First-principles data

At the PBE0-D3(BJ)//ωB97X-D3(BJ) level, the gas-phase EI fragmentation SiH2F + e⁻ → [SiH2]⁺ + F + 2e⁻ (remark: not checked against measurements) shows a 0 K thermochemical threshold energy of 14.35 eV.
According to DD-PBE0 on HSE06 geometries, the P–O complex (P_{Si}–O_{N}) in beta-silicon nitride (charge +1, spin 1/2, on the N site with 3 Si at a mean 1.73 Å, about Cs symmetry, nucleus: Si with 4 N at 1.72 to 1.78 Å, 3.07 Å from the atom with the most spin, mean of 2 alike) (remark: this charge is never the stable one; the isotropic part lacks core polarization) has a ²⁹Si a_iso of -6.06 MHz and an A_dip(²⁹Si) (A∥ = A_iso + 2A_dip) of -1.11 MHz.
At the optB88-vdW//rev-vdW-DF2 level, the elementary step Si2H6* → SiH3SiH2* + H* on F-covered Mo(110) with 7.1 preadsorbed F atoms per nm² (1.12 nm² cell) (remark: the same calculation in rev-vdW-DF2 missed its lab check on clean surfaces' barriers; the barrier may be far too high, as the path may not begin at the reactant's lowest pose; the layer rearranges into a higher form than its reference, and a lower one may exist) shows a transition-state energy referenced to the vapour-phase reactant of -1.75 eV.
According to transition-state theory on HSE06-D3(BJ)//r²SCAN+rVV10 with a ωB97M-V cluster correction, the etch step (*O)3Si(CH3) + H2O(g) → (*O)2Si(CH3)(OH) + *OH (H2O breaking the Si-O back bond) on low-cristobalite SiO2(101) carrying 4.9 single silanol (≡Si–OH) sites per nm² (1.63 nm² cell) (remark: r2SCAN+rVV10 missed its lab check on barriers) has a log base 10 of the number of barrier crossings per second per open site from the gas at 25 °C and 1 Torr of -24.0, a log base 10 of the number of barrier crossings per second per open site from the gas at 250 °C and 1 Torr of -12.9, a log base 10 of the number of barrier crossings per second per open site from the gas at 600 °C and 1 Torr of -6.8, a base-10 logarithm of the first-order rate constant in s⁻¹ for reaction of the adsorbed reactant at 25 °C of -22.5, a base-10 logarithm of the first-order rate constant in s⁻¹ for reaction of the adsorbed reactant at 250 °C of -7.9 and a base-10 logarithm of the first-order rate constant in s⁻¹ for reaction of the adsorbed reactant at 600 °C of -0.1.
At the harmonic free energies on r²SCAN+rVV10//rev-vdW-DF2 level, an adlayer of atomic N on Al-terminated D023-ZrAl3(110) (1.47 nm² cell) (remark: not checked against measurements; rough, and ignores reactions; a lower bound, as no denser layer was counted) shows an equilibrium surface density of the adlayer, 200 °C, 10 Pa N2 of 10.2 per nm², an equilibrium surface density of the adlayer, 300 °C, 10 Pa N2 of 10.2 per nm² and an equilibrium surface density of the adlayer, 400 °C, 10 Pa N2 of 10.2 per nm².
According to r²SCAN+rVV10 with HSE06 band edges, a Nb-on-Sn substitution in α-tin monoxide [P4/nmm, no. 129] (remark: this method missed its lab check) has a lowest stable defect charge state of 0.00 e.
According to scalar-relativistic r²SCAN, an isolated pair of neutral He and Na atoms (lowest electronic state found, positive if the Na end is positive) has a dipole moment at R = 0.05 Å of -0.06 D, a dipole moment at R = 0.07 Å of -0.04 D, a dipole moment at R = 0.1 Å of 0.03 D, a dipole moment at R = 0.125 Å of 0.02 D, a dipole moment at R = 0.15 Å of -0.06 D and a dipole moment at R = 0.2 Å of -0.33 D.
According to optB88-vdW//rev-vdW-DF2, H2O on Ni-terminated δ-Ni2Si(100), axes b < a < c (remark: the same calculation in rev-vdW-DF2 missed its lab check) has an adsorption energy ΔE_ads (exothermic negative) of -0.66 eV.
At the B3LYP-D4/C-PCM with no outer waters level, [WOF2(OH)(H2O)2](aq) (distorted octahedral, doublet) shows a shortest W–F bond distance of 1.943 angstrom, a d_max(W–F) of 1.978 angstrom, a W–O distance (terminal oxo) of 1.715 angstrom, a W–OH distance of 1.958 angstrom, a length of the shortest W–OH₂ bond of 2.140 angstrom and a max. tungsten–water bond length r(W–O_w) of 2.349 angstrom.
According to DFT-r2SCAN, a Zn atom (bonded to 4 O; 2.50 Å from the defect) at an O vacancy (charge 0; the missing O was bonded to 1 Ga and 2 Zn; nearest metals Zn at 1.7 Å, Ga at 1.9 Å, Zn at 2.5 Å, Zn at 3.3 Å and Ga at 3.8 Å) in amorphous InGaZnO4 of low density (5.53 g/cm³) (remark: such values missed their lab check; a learned potential made the glass; it may ionize in a larger cell) has a QCC C_Q for Zn-67 of -31.2 MHz and an EFG tensor asymmetry of 0.43.
According to RPBE on r²SCAN+rVV10 geometries, Bi adatom on a free-standing 1H-WSe2 monolayer containing a single top-layer Se vacancy (remark: the same calculation in r2SCAN+rVV10 missed its lab check) has a binding energy at the most stable site, relative to the free atom (positive = bound) of 1.92 eV, a saddle-point energy for passing through, measured from the free-atom limit of 5.48 eV, a lowest-energy-site energy with respect to an adatom on the pristine monolayer of -1.99 eV and a transition-state energy for passing through the sheet, relative to an adatom on the pristine sheet of 5.42 eV.
At the TASK level, interstitial H near the a-SiO2/a-InGaZnO4 interface (5.7 Å into the amorphous SiO2 from interface 1, bonded to 1 O at charge +1, bonded to 1 Si at charge -1) (remark: one site in one model; includes a wider rearrangement of the stack; its depth differs with its charge; the same calculation in HSE06 missed its lab check) shows an effective U for charge state 0 of -1.83 eV.
At the RPBE level, a single Al adatom at a type-A step edge (square microfacet) of Cu(111) (remark: the same calculation in r2SCAN+rVV10 missed its lab check on metal adatoms) shows a step-foot adsorption energy, E_ads = E(slab+atom) − E(slab) − E(atom) of -3.426 eV.
At the harmonic transition-state theory on RPBE//rev-vdW-DF2 level, the elementary step SiCl3F* + * → SiCl3* + F* on CoSi2(111) with Si termination shows a log10 k_b (s⁻¹ per site, unit coverages) at 300 °C of -2.0 and a base-10 logarithm of the reactive sticking coefficient at 300 °C of -19.2.
According to rev-vdW-DF2//r²SCAN+rVV10, the reaction SiHCl3(g) + H* → SiHCl2* + HCl(g) (exchange with a surface group; the two bonds swap partners) at a surface Si atom on hydrogen-covered silicon (110) surface (1.25 nm² cell) (remark: not checked against measurements) has a ΔE_ads before reaction (negative if bound) of -0.27 eV, a reaction energy after desorption of the gaseous product, relative to the separated reactants of 0.71 eV, a reaction energy to the adsorbed product state, referenced to the separated reactants, before desorption of 0.49 eV and a desorption energy of the gaseous product of 0.22 eV.
At the LAK on r²SCAN geometries level, an O atom (bonded to 2 In and 2 Zn; 3.01 Å from the defect) at interstitial H (charge -1; as a hydroxyl; nearest metals In at 2.2 Å, Zn at 2.4 Å, Zn at 2.5 Å, In at 2.5 Å and In at 2.9 Å) in amorphous In-Ga-Zn oxide (In:Ga:Zn = 5:1:6) (remark: such values missed their lab check; a learned potential made the glass; metals trap two of the electrons, and in HSE06 such forms are almost never as stable as charge +1; includes a lasting rearrangement of the glass) shows a ¹⁷O quadrupolar coupling constant C_Q of 1.89 MHz.
According to PBEsol ΔSCF on r²SCAN+rVV10 geometries, a surface Ti atom (bonded to 8 Si, and to F of the adsorbate; 0.1 Å above the adsorbate-free surface's top heavy atom; one of 2 alike) beside reacted hexafluorobutadiene (split into C4F3 (on Si and Ti) and 3 × F (on Ti)) on TiSi2(001) (Strukturbericht C54, clean surface) (coverage 0.64 per nm²) (remark: its lab check passed, but had no case like this; the thin slab distorts; the surface is metastable, as it has a lower form; other products may be lower) has a XPS chemical shift of Ti 2p3/2 from the substrate component of 1.04 eV.
At the r²SCAN+rVV10 level, the removal of one surface atom as AlO(g) on initially bare Al(110), after adsorbing 13.3 O per nm² (0.90 nm² cell) (remark: not checked against measurements; a rebuilt layer, which a real surface needn't reach; an upper bound) shows a lowest-energy removal cost among the sites examined, any ligands taken off the surface of 7.39 eV.
At the DFT-PBEsol level, Lu-doped wurtzite AlN with Lu on 41.7% of cation sites (stress-free, one quasi-random Al28Lu20N48 cell, single domain) (remark: not checked against measurements) shows a stiffness matrix element C11 of 251 GPa, a stiffness matrix element C12 of 132 GPa, a stiffness matrix element C13 of 127 GPa, a stiffness matrix element C33 of 180 GPa and a stiffness matrix element C44 of 80 GPa.
According to DFT-HSE06, O-deficient site (V_O) with added N close to the a-HfO2/a-In3GaZn2O8 interface (2.9 Å into the amorphous In3GaZn2O8 from interface 1) (remark: one site in one model) has a spin-only total magnetic moment of the supercell, charge state +1 of 0.00 μ_B, a nearest-neighbour distance of the N atom (N–O), q = +1 of 1.502 angstrom and an IAO charge on the nitrogen atom (q = +1) of -0.57 e.
According to ωB97M-V//PBE0-D3(BJ), the gas-phase reaction AlF3(CO) → AlF3 + CO (remark: this method missed its lab check) has a bond dissociation enthalpy (BDE) at 298 K of 56.7 kJ/mol, a Δ_rG (298 K, 1 bar) of 18 kJ/mol, a Δ_rG (500 K, 1 bar) of -10 kJ/mol and a Δ_rG (700 K, 1 bar) of -37 kJ/mol.
According to DFT-HSE06, oxygen vacancy in TaN(001)/a-SiO2/TaN(001) stack with oxygen content raised by 4.0 atoms per nm² (2.2 Å from the electrode's outer plane at interface 1, at a site bonded to 1 Si + 1 Ta, 8.0×10¹³ per cm²) (remark: one site in one model; not checked against measurements) has a ΔE_f at the gate-electrode Fermi level, O2 molecules as reference of 6.04 eV and a reaction energy for moving this site's oxygen atom to the nearer interface (negative = exothermic) of 2.67 eV.
According to scalar-relativistic r²SCAN, a pair of neutral K and Tl atoms in vacuum (lowest electronic state found, head-on collision, by centre-of-mass energy) (remark: not checked against measurements; lacks spin-orbit coupling, which matters here) has a minimum internuclear distance at a collision energy of 1 eV of 2.393 angstrom, a minimum internuclear distance at a collision energy of 3 eV of 2.130 angstrom, a minimum internuclear distance at a collision energy of 10 eV of 1.791 angstrom, a minimum internuclear distance at a collision energy of 30 eV of 1.474 angstrom and a minimum internuclear distance at a collision energy of 100 eV of 1.146 angstrom.
At the r²SCAN + T-matrix and Boltzmann transport level, a Ta-on-B substitution in c-boron phosphide (neutral, 2 unpaired electrons, 1e20 defects/cm³) (remark: this method missed its lab check; leaves out scattering by the defect's spin or reorientation) shows a κ_lat at 300 K with boundary scattering (L = 20 nm) of 24.2 W/(m·K), a κ_lat at 300 K with boundary scattering (L = 100 nm) of 48.6 W/(m·K) and a κ_lat at 300 K with boundary scattering (L = 1000 nm) of 71.4 W/(m·K).